DFT results

Interstitial As in MgZn7Se8 [F-43m] (an ordered alloy) was studied in r2SCAN with HSE06 band edges (remark: a lower state may be missing; the guest may have taken a host atom's site; an unsure finite-size correction; the host's gap may be too narrow), where its transition level above valence band (+3/+1) equals 0.41 eV and its transition level below conduction band (+3/+1) equals 2.08 eV.

Be on the Hf site in ordered Hf0.5Zr0.5O2 [#65] was studied in r2SCAN with HSE06 band edges (remark: the host's gap may be too narrow; the carriers probably lie mostly on the host's atoms), where its transition level above valence band (+2/+1) equals 1.01 eV and its transition level below conduction band (+2/+1) equals 4.28 eV.

Within HSE06 on r2SCAN geometries, interstitial Ni in amorphous GeSe (lowest-energy site per supercell, averaged over supercells) (remark: not checked against measurements; a learned potential made the glass; charge or spin leaves the guest in some cells) is found to have a transition level above valence band (+2/+1) of 0.30 eV and a transition level above valence band (+1/0) of 0.56 eV.

La on Hf's site next to Mg on Hf's site in HfO2 [Pca21] (in its lowest form at each charge) was studied in DFT-r2SCAN (remark: the pair may not be bound; not checked against measurements), where its transition level above valence band (-1/-3) equals 0.93 eV, its pressure coefficient of the transition level's height above the valence band (-1/-3) equals 14 meV/GPa and its pressure coefficient of the transition level's depth below the conduction band (-1/-3) equals -3 meV/GPa.